DFT results

When In on Cd's site in Cd3ZnS4 (space group Pmn21) is calculated with a hydrogen-like model (on r2SCAN's band mass) (remark: a hydrogen-like estimate), the EC − ED (DD-RSH-CAM) is 0.03 eV and the DD-RSH-CAM depth of the defect's deepest level from the nearer band edge is 0.03 eV.
We ran the study of a defect in DD-RSH-CAM (with r2SCAN's lattice and size correction) on a beryllium substitutional on aluminum in Al₂CaO₄-II and found that its EC − ED (DD-RSH-CAM) is 5.79 eV, its EA − E_VBM of the defect (DD-RSH-CAM) is 3.35 eV and its DD-RSH-CAM depth of the defect's deepest level from the nearer band edge is 3.35 eV.
When a tellurium-on-silver antisite defect in HgAg₂GeTe₂Se₂ (space group #5) is calculated with a hydrogen-like model (on r2SCAN+rVV10's band mass) (remark: a hydrogen-like estimate), the EC − ED (DD-RSH-CAM) is 0.01 eV and the DD-RSH-CAM depth of the defect's deepest level from the nearer band edge is 0.01 eV.
We ran the study of a defect in DD-RSH-CAM (with r2SCAN+rVV10's lattice and size correction) on interstitial calcium in GeAsSe (space group #52) and found that its EC − ED (DD-RSH-CAM) is 0.74 eV, its EA − E_VBM of the defect (DD-RSH-CAM) is 2.33 eV and its DD-RSH-CAM depth of the defect's deepest level from the nearer band edge is 0.74 eV.
We ran the study of a defect in DD-RSH-CAM (in r2SCAN+rVV10's lattice) on an iron substitutional on boron in h-BN and found that its EC − ED (DD-RSH-CAM) is 6.32 eV, its EA − E_VBM of the defect (DD-RSH-CAM) is 4.53 eV and its DD-RSH-CAM depth of the defect's deepest level from the nearer band edge is 2.21 eV.
We ran the study of a defect in DD-RSH-CAM (with r2SCAN's lattice and size correction) on interstitial carbon in 4H-ZnS and found that its EC − ED (DD-RSH-CAM) is 2.31 eV, its EA − E_VBM of the defect (DD-RSH-CAM) is 3.09 eV and its DD-RSH-CAM depth of the defect's deepest level from the nearer band edge is 1.81 eV.
We ran the study of a defect in DD-RSH-CAM (with r2SCAN's lattice and size correction) on an erbium-on-zirconium antisite defect in Zr₃Er₄O₁₂ (space group #2) (remark: 4f levels left out) and found that its EC − ED (DD-RSH-CAM) is 5.29 eV, its EA − E_VBM of the defect (DD-RSH-CAM) is 1.92 eV and its DD-RSH-CAM depth of the defect's deepest level from the nearer band edge is 1.92 eV.
When interstitial iodine in β-GaSe is calculated with the study of a defect in DD-RSH-CAM (with r2SCAN+rVV10's lattice and size correction), the EC − ED (DD-RSH-CAM) is 0.75 eV and the DD-RSH-CAM depth of the defect's deepest level from the nearer band edge is 0.75 eV.